Computed values

Compound	System	Functional	Remark	Result
OH-terminated amorphous HfO2 (6.7 OH nm⁻²)	reacted SOCl2 (split into ClO2S (with O from the slab, on Hf) and Cl (on Hf)), at a coverage of 0.84/nm²	r2SCAN on r2SCAN+rVV10 geometries	one small patch, and a learned potential made the glass; other products may be lower	adsorbate-induced vacuum level shift relative to the adsorbate-free surface 0.80 eV
methylated amorphous SiO2 (a model of SiOCH), with 2.8 Si-CH3 and 1.4 OH per nm²	reaction OH* + PhCOOH → C7H5O2* + H2O (PhCOOH = benzoic acid), 1.45 nm² cell, gas at 10 Pa	transition-state theory on optB88-vdW//r2SCAN+rVV10	r2SCAN+rVV10 missed its lab check on sticking probabilities; one patch of a glass that a learned potential made; the slab may have a lower form	lg(r_net / s⁻¹) per site, competing pathways excluded, T = 150 °C -2.8; lg(r_net / s⁻¹) per site, competing pathways excluded, T = 250 °C -2.5; lg(r_net / s⁻¹) per site, competing pathways excluded, T = 350 °C -2.4; lg(r_net / s⁻¹) per site, competing pathways excluded, T = 450 °C -2.2
Ge3≡Ge• dangling bond near the SiO2/Ge(001) interface	0.7 Å into the Ge from interface 1, total charge 0, reaction: Ge• + H2 → Ge-H + H	r2SCAN+rVV10 + transition-state theory with a kT/h prefactor	one path at one site in one model; not checked against measurements	log10(k_f/s⁻¹) with zero-point energy correction at 125 °C -5.0; log10(k_f/s⁻¹) with zero-point energy correction at 400 °C 2.5
a-SiC:H with 42 at.% H (modeled as Si40C44H60)	reaction Si-C + H2 → Si-H + H-C of one molecule with one Si-C bond, attack at Si in 4-fold C coordination, breaking a typical 1.89 Å bond to C, which has 2 H and 2 Si nearest neighbors and bond angles of 105°, 107° and 115° with that bond	r2SCAN+rVV10	this method missed its lab check on reaction energies; the glass is a bond-switching model	E(product) − E(empty glass) − E(free molecule) 0.56 eV